Within HSE06, Cs2CuAuBr6 (#139) (constrained to the Cs2CuAuI6 lattice) (remark: doubtful: two programs disagree under PBEsol) is found to have a d_avg (Br site to first-shell neighbours) of 2.390 Å.
Hg2InAlBr4 (#8) was studied in PBEsol, where its d_avg (Br site to first-shell neighbours) equals 2.317 Å.
RbVBr6 (#12) was studied in PBEsol, where its d_avg (Br site to first-shell neighbours) equals 2.424 Å.
Within r²SCAN, Tl2PdHgBr6 (#12) is found to have a d_avg (Br site to first-shell neighbours) of 2.457 Å.
ClBr (#14) was studied in r²SCAN+D3(BJ), where its d_avg (Br site to first-shell neighbours) equals 2.179 Å.
Within r²SCAN, CsRbLi4Br6 (#12) is found to have a d_avg (Br site to first-shell neighbours) of 2.688 Å.